Simulation summary

[GGA-PBEsol] CsCl-type NiAl Σ9 (221)[1-10] symmetric tilt grain boundary with interstitial N, solute coverage 1.35 atoms/nm² (remark: not checked against measurements; a lower structure may exist): segregation energy at the most favourable site relative to the corresponding bulk NiAl site, negative if bound = -1.28 eV